First-principles data

Within revPBE, the W-Ru compound W$_{3}$Ru (space group Pm$\bar{3}$m) (at the lattice parameters of W$_{3}$Ni) is found to have a mean density of states in a window of roughly ±0.2 eV centred on E$_{F}$ of 0.945 states/eV per atom and an average Fermi velocity of 5.947 10⁵ m/s.

the nickel boride NiB (space group Cmcm) was studied in DFT-r2SCAN (remark: without LO-TO splitting), where its highest optical phonon frequency at Γ equals 796 cm⁻¹.